DFT results

At the r²SCAN+D3(BJ) level, a nanosheet of Sn2VSe6 [R-3] (2-layer) (remark: doubtful) shows a vacuum work function of 5.9 eV.
At the r2SCAN level, a film with its surfaces parallel to the (10-10) planes of V2Nb4C3 (~9 Å thick ({11-20} of the parent hexagonal lattice), outermost Nb replaced by W) (remark: doubtful) shows a vacuum work function of 3.8 eV.
At the HSE06 level, a (001) slab of Al2V5 [C2/m] (d_slab = 6.6 Å) shows a vacuum work function of 3.4 eV.
According to PBEsol, a (010) slab of OsMgO4 [Cmmm] (d_slab = 9.7 Å) has a vacuum work function of 5.6 eV.